Simulation summary

compound & space group & case & theory & remark & result \\
\hline
O interstitial in 3:2:1 (In:Ga:Zn) amorphous In-Ga-Zn oxide & - & site hosting a peroxide (O–O) dimer at q = 0, O neighbours In at 2.11, 2.34, 2.56 Å and O neighbours In at 2.17, 2.26, 2.31 Å & HSE06 (relaxed in HSE06) & a learned potential made the glass; not checked against measurements, and a related check on crystals missed; one site in one model; includes a lasting rearrangement of the glass & (0/-1) defect level below the bottom of the conduction band 0.75 eV \\
interstitial O$_{2}$ molecule in a-InGaO with In:Ga = 1:5 & - & located by a void, where at net charge 0 it sits as triplet molecular O$_{2}$, one end forming a 2.55 Å In–O bond and the other O free of metal bonds & DD-PBE0 & a learned potential made the glass; not checked against measurements, and a related check on crystals missed; one site in one model & (-1/-2) defect level below the bottom of the conduction band 1.26 eV \\
2H-MoS2 & P63/mmc & Ga on Mo's site & DD-RSH-CAM & a lower state may be missing; this method missed its lab check & (-1/-2) defect level below the bottom of the conduction band 0.47 eV \\
interstitial H in amorphous In-Ge oxide (In:Ge = 5:1) & - & mean over sites & HISS & a learned potential made the glass; not checked against measurements & depth of the (+1/-1) level below the conduction band edge with only the hydride included in charge state -1 -0.96 eV \\
H interstitial in amorphous Sn-Zn-O (Sn:Zn = 1:2) & - & model 1 (154 atoms/cell) & HSE06 (relaxed in HSE06) & a learned potential made the glass; not checked against measurements; the RPA puts such levels lower in energy & energy below the CB edge at which the formation energies of the most stable +1 site and the most stable -1 site cross (hydride only for charge -1) -0.74 eV; depth of the thermodynamic transition level ε(+1/-1) below the CBM, using the most stable site for each charge -0.42 eV \\
H interstitial in amorphous In-Sb-O (In:Sb = 5:1) & - & averaged over sites & r²SCAN & a learned potential made the glass; not checked against measurements; the RPA puts such levels lower in energy; some of its traps are shallow in r2SCAN, and may ionise in a larger cell & (+1/-1) defect level below the bottom of the conduction band -1.00 eV; trap depth below E$_{C}$ of the (+1/-1) level, after any downhill migration hop in each charge state -1.04 eV \\
H interstitial in 4:1:1 (In:Sn:Zn) amorphous In-Sn-Zn oxide & - & model 2 (150 atoms/cell) & r²SCAN & a learned potential made the glass; not checked against measurements; the RPA puts such levels lower in energy; the trap may ionise in a larger cell & depth of the thermodynamic transition level ε(+1/-1) below the CBM, using the most stable site for each charge -1.20 eV \\
substitutional H on an O site in amorphous indium silicon oxide (In/Si = 14/1) & - & averaged over 5 sites, each with 4 In neighbours & HSE06 & a learned potential made the glass; not checked against measurements; the RPA puts such levels lower in energy; some of its traps are shallow in r2SCAN, and may ionise in a larger cell; leaves out sites that trap nothing; at some sites another trap is over 1 eV lower & (+1/-1) defect level below the bottom of the conduction band -1.18 eV \\
ordered Sc$_{0.125}$Al$_{0.875}$N & Cm, monoclinic & tantalum in an interstitial position, atomically ordered alloy & DD-RSH-CAM & a lower state may be missing; not converged with the cell's size; spin-orbit coupling matters here, and is left out; less sure for a partly filled d or f shell; this method missed its lab check & (+1/0) defect level below the bottom of the conduction band 1.61 eV; (0/-1) defect level above the top of the valence band 5.02 eV; (0/-1) defect level below the bottom of the conduction band 0.98 eV \\
oxygen interstitial in low-density a-InGaZnO$_{4}$ with a density of 5.24 g cm⁻³ & - & at a site where it rests at charge 0 as a peroxide ion, with O bonded to Ga at 1.91 Å, Ga at 1.95 Å, and O bonded to In at 2.17 Å & r²SCAN & a learned potential made the glass; not checked against measurements, and a related check on crystals missed; a single hole may be bound too weakly; one site in one model; a lower form of another sort isn't counted & (-1/-2) defect level below the bottom of the conduction band 1.26 eV; (-1/-2) defect level above the top of the valence band 0.20 eV \\
Te-I & - & nitrogen in an interstitial position & DD-RSH-CAM & an unsure finite-size correction; a lower state may be missing; spin-orbit coupling matters here, and is left out; this method missed its lab check & (0/-1) defect level below the bottom of the conduction band 0.23 eV \\
O interstitial in 3:1:1 (In:Ga:Zn) amorphous In-Ga-Zn oxide & - & site whose q = 0 relaxed structure is a peroxide, cation distances 2.23 Å (In) and 2.26 Å (In) for one O, 2.08 Å (In) and 2.14 Å (Ga) for the other & r²SCAN & a learned potential made the glass; not checked against measurements, and a related check on crystals missed; the RPA puts such levels lower in energy; one site in one model; includes a lasting rearrangement of the glass & (0/-2) defect level below the bottom of the conduction band 0.35 eV \\
F_O defect in a-In-Ga-Zn-O with a cation ratio of In:Ga:Zn = 1:1:2 & - & averaged over sites & DD-PBE0 & a learned potential made the glass; not checked against measurements; some of its traps are shallow in r2SCAN, and may ionise in a larger cell & (+1/-1) defect level below the bottom of the conduction band -0.17 eV \\
O interstitial in amorphous Ga-Zn-O (Ga:Zn = 1:2) & - & at a site where it rests at charge 0 as a peroxide ion, with O bonded to Zn at 1.97 Å, Zn at 2.04 Å, Zn at 2.20 Å, and O bonded to Zn at 2.01 Å, Ga at 2.20 Å, Zn at 2.50 Å & DD-PBE0 & a learned potential made the glass; not checked against measurements, and a related check on crystals missed; one site in one model & (0/-2) defect level below the bottom of the conduction band 1.62 eV \\
O interstitial in amorphous Ga-Zn-O (Ga:Zn = 1:1) & - & at a site where it rests at charge 0 as a peroxide ion, with O bonded to Zn at 1.96 Å, Zn at 2.07 Å, and O bonded to Zn at 2.03 Å, Zn at 2.16 Å, Zn at 2.19 Å, Zn at 2.42 Å & r²SCAN & a learned potential made the glass; not checked against measurements, and a related check on crystals missed; the RPA puts such levels lower in energy; one site in one model; may include the glass's own relaxation & (0/-2) defect level below the bottom of the conduction band 1.38 eV \\
an O vacancy in amorphous In-Ga-Zn oxide (In:Ga:Zn = 1:3:2) & - & mean over 6 sites with 2 Ga + 1 Zn around the O site & HSE06 & a learned potential made the glass; not checked against measurements; the RPA puts such levels lower in energy & (+2/0) defect level below the bottom of the conduction band 0.43 eV \\
interstitial O$_{2}$ molecule in a-GaZnO with Ga:Zn = 2:1 & - & at the edge of a void, where it stays an S = 1 O$_{2}$ molecule at net charge 0, neither O attached to a metal atom & HISS & a learned potential made the glass; not checked against measurements, and a related check on crystals missed; one site in one model & (0/-2) defect level below the bottom of the conduction band 1.08 eV; (0/-1) defect level below the bottom of the conduction band 0.58 eV; (-1/-2) defect level below the bottom of the conduction band 1.59 eV \\
N on O's site in amorphous Ga-Zn oxide (Ga:Zn = 5:1) & - & at an O site originally bonded to Ga at 1.84 Å, Ga at 1.86 Å, Ga at 2.01 Å & r²SCAN & a learned potential made the glass; not checked against measurements, and a related check on crystals missed; a single hole may be bound too weakly; one site in one model; may include the glass's own relaxation & (0/-1) defect level below the bottom of the conduction band 0.84 eV; (0/-1) defect level above the top of the valence band 1.56 eV \\